ωB97M-V//ωB97X-D3(BJ) gives the gas-phase reaction Al(CH3)3 + SiH(NH2)3 → AlH(CH3)2 + Si(CH3)(NH2)3 (second reactant: a molecular model of a hydride on nitride; surface modeled: silicon nitride) (remark: another of the model's groups binds in the highest saddle, which may lie too low) a ratio of the Eckart tunneling-corrected to the uncorrected rate constant for the highest TS at 100 °C of 1, a ratio of the Eckart tunneling-corrected to the uncorrected rate constant for the highest TS at 200 °C of 1, a ratio of the Eckart tunneling-corrected to the uncorrected rate constant for the highest TS at 300 °C of 1 and a ratio of the Eckart tunneling-corrected to the uncorrected rate constant for the highest TS at 400 °C of 1. ωB97M-V//ωB97X-D3(BJ) predicts that the gas-phase ligand exchange SiH3N(CH3)2 + SiH3N(CH3)2 → SiH2(N(CH3)2)2 + SiH4 has a ratio of the Eckart tunneling-corrected to the uncorrected rate constant for the highest TS at 100 °C of 1.1, a ratio of the Eckart tunneling-corrected to the uncorrected rate constant for the highest TS at 200 °C of 1, a ratio of the Eckart tunneling-corrected to the uncorrected rate constant for the highest TS at 300 °C of 1 and a ratio of the Eckart tunneling-corrected to the uncorrected rate constant for the highest TS at 400 °C of 1. ωB97M-V//ωB97X-D3(BJ) predicts that the gas-phase ligand exchange Ru(C2H5)Cp(CO)2 + BH3 → RuHCp(CO)2 + BH2CH2CH3 has a ratio of the Eckart tunneling-corrected to the uncorrected rate constant for the highest TS at 100 °C of 1, a ratio of the Eckart tunneling-corrected to the uncorrected rate constant for the highest TS at 200 °C of 1, a ratio of the Eckart tunneling-corrected to the uncorrected rate constant for the highest TS at 300 °C of 1 and a ratio of the Eckart tunneling-corrected to the uncorrected rate constant for the highest TS at 400 °C of 1. ωB97M-V//ωB97X-D3(BJ) gives the protonolysis reaction Ni(CH2CHCH2)2(g) + HCl(g) → Ni(CH2CHCH2)Cl(g) + CH3CHCH2(g) a ratio of the Eckart tunneling-corrected to the uncorrected rate constant for the highest TS at 100 °C of 2.2, a ratio of the Eckart tunneling-corrected to the uncorrected rate constant for the highest TS at 200 °C of 1.6, a ratio of the Eckart tunneling-corrected to the uncorrected rate constant for the highest TS at 300 °C of 1.4 and a ratio of the Eckart tunneling-corrected to the uncorrected rate constant for the highest TS at 400 °C of 1.3. ωB97M-V//ωB97X-D3(BJ) predicts that the gas-phase oxidative addition Ru(C2H5)Cp(CO) + H2O → RuH(C2H5)Cp(OH)(CO) has a ratio of the Eckart tunneling-corrected to the uncorrected rate constant for the highest TS at 100 °C of 1.9, a ratio of the Eckart tunneling-corrected to the uncorrected rate constant for the highest TS at 200 °C of 1.5, a ratio of the Eckart tunneling-corrected to the uncorrected rate constant for the highest TS at 300 °C of 1.3 and a ratio of the Eckart tunneling-corrected to the uncorrected rate constant for the highest TS at 400 °C of 1.2. ωB97M-V//ωB97X-D3(BJ) gives the gas-phase reaction HfCl4 + Si(NH2)(OSiH3)3 → Hf(NH2)Cl3 + SiCl(OSiH3)3 (second reactant: a molecular model of an amino group on oxide; surface modeled: silicon oxynitride) (remark: another of the model's groups binds in the highest saddle, which may lie too low) a ratio of the Eckart tunneling-corrected to the uncorrected rate constant for the highest TS at 100 °C of 1, a ratio of the Eckart tunneling-corrected to the uncorrected rate constant for the highest TS at 200 °C of 1, a ratio of the Eckart tunneling-corrected to the uncorrected rate constant for the highest TS at 300 °C of 1 and a ratio of the Eckart tunneling-corrected to the uncorrected rate constant for the highest TS at 400 °C of 1. ωB97M-V//ωB97X-D3(BJ) predicts that the ligand redistribution ScCl3(g) + SiH2Cl2(g) → ScHCl2(g) + SiHCl3(g) has a ratio of the Eckart tunneling-corrected to the uncorrected rate constant for the highest TS at 100 °C of 1, a ratio of the Eckart tunneling-corrected to the uncorrected rate constant for the highest TS at 200 °C of 1, a ratio of the Eckart tunneling-corrected to the uncorrected rate constant for the highest TS at 300 °C of 1 and a ratio of the Eckart tunneling-corrected to the uncorrected rate constant for the highest TS at 400 °C of 1. ωB97M-V//ωB97X-D3(BJ) gives the gas-phase oxidative addition RhCp + CH3OH → RhH(CH3O)Cp an Eckart-barrier tunneling enhancement factor at the highest saddle point of the singlet route at 100 °C of 2.8, an Eckart-barrier tunneling enhancement factor at the highest saddle point of the singlet route at 200 °C of 1.9, an Eckart-barrier tunneling enhancement factor at the highest saddle point of the singlet route at 300 °C of 1.6 and an Eckart-barrier tunneling enhancement factor at the highest saddle point of the singlet route at 400 °C of 1.4.